{"formula": "TiIrNiGe", "sg": "I-4m2, No. 119", "xc": "AM05", "density of states within about 0.2 eV of the Fermi energy [states/eV per atom]": 0.904, "mean Fermi velocity ⟨v_F⟩ [10⁵ m/s]": 2.137}
{"formula": "ScKTe2", "sg": "P-3m1", "xc": "GGA-PBEsol", "effective mass of electrons [m0]": 0.68}
{"formula": "lead hafnate", "sg": "C2/m, No. 12", "xc": "MACE-MPA-0+D3(BJ) (machine-learned potential)", "highest Gamma-point phonon wavenumber of the calculated cell [cm^-1]": 595.9}
{"formula": "Ga3PAs2", "sg": "I-4m2", "case": "+2.4% biaxial strain in the (001) plane, other dimensions held", "xc": "r2SCAN meta-GGA", "strain energy E_s [meV atom⁻¹]": 12.84, "average in-plane normal stress (+ tensile, − compressive) [GPa]": 3.872}
{"formula": "Y6AlGaC2", "sg": "Fm-3m, No. 225", "xc": "HSE12+SOC", "theoretical energy band gap [eV]": 0.00}
{"formula": "MgPtPdSi", "sg": "F-43m", "xc": "SevenNet-l3i5 (machine-learned potential)", "stiffness matrix element C11 [GPa]": 118.1, "stiffness matrix element C12 [GPa]": 141.2, "stiffness matrix element C44 [GPa]": -0.62}
{"formula": "SrCaO4", "sg": "C2, No. 5", "case": "-1.5% biaxial strain parallel to (001)", "xc": "r2SCAN meta-GGA", "cell volume per atom [Å3/atom]": 13.7}
{"formula": "LaRh3Al2", "sg": "P6/mmm, No. 191", "xc": "HSE06 hybrid DFT", "B_0 [GPa]": 149}